Computed values

We ran optB86b-vdW on r2SCAN geometries on vacancy-mediated migration of Ru in cubic nickel monoaluminide (Pm3̄m, cubic) (replacing nickel, with a nickel-site vacancy as its partner) (remark: the same calculation in r2SCAN missed its lab check) and found that its E_a for diffusion at constant c_v is 3.26 eV.